First-principles data

With r²SCAN, we obtain for half-Heusler LiZnAs (F-43m) (at 1.5 GPa) a volume of 16.8 Å^3/atom.

Calculations on InGa4AlP6 (P3m1) with HSE06 yield a calculated smallest valence-to-conduction band gap at the same k-point of 1.813 eV.

Calculations on strontium nitride chloride (#166) (lattice parameters set to Ba2NCl values) with PBEsol yield a calculated band gap E_g of 1.45 eV.

With PET-OMAD-S (machine-learned potential), we obtain for MgZn4Te5 (I-4) a heat of formation of -0.48 eV/atom.

Calculations on Ga2Fe2Ge (#12) with HSE06 (remark: not the ground state) yield a mean density of states in a window of roughly ±0.4 eV centred on E_F of 0.322 states/eV per atom, a spin polarization near E_F of -5.26 % and a max. atomic spin moment m_s of 2.877 Bohr magnetons.

With LDA, we obtain for indium gallium zinc oxide (#160) a calculated band gap E_g of 1.26 eV. When InGaZnO4 (R-3m) is measured, the band gap is 3.5 eV (single crystal).

Calculations on lead metastannate (#148) (lattice parameters set to CdSnO3 values) with r²SCAN yield a mean nearest-neighbour distance of 2.097 Å and a mean distance between the lead site and the 6 closest atoms of 2.454 Å.

Calculations on wurtzite BP (P63mc) with PBEsol yield an average high-frequency dielectric constant of 9.259. In the lab, BP (zinc-blende, F-43m) shows an electronic permittivity of 8.2.

With TASK, we obtain for CsZnBiF6 (P312) a calculated smallest valence-to-conduction band gap at the same k-point of 6.645 eV.

Calculations on Rh5Mo (#189) (lattice parameters set to MoPd5 values) with PBEsol yield an electrical resistivity at 300 K of 20.3 μΩ·cm.

Calculations on TaLuAs2 (#194) with SevenNet-0 (machine-learned potential) yield a G_Hill of 30.72 GPa, an isotropic Young's modulus in the Voigt–Reuss–Hill (VRH) scheme of 84.60 GPa, an elastic stiffness c11 of 134.0 GPa, an elastic stiffness c12 of 91.58 GPa, an elastic stiffness c13 of 108.6 GPa and an elastic stiffness c33 of 161.4 GPa.

Calculations on PtRu2 (#187) with PBEsol+DMFT yield a long-time d-shell moment in the paramagnet (maximum over sites) of 0.261 Bohr magnetons and a largest unscreened (instantaneous) d-shell local moment of 1.616 Bohr magnetons.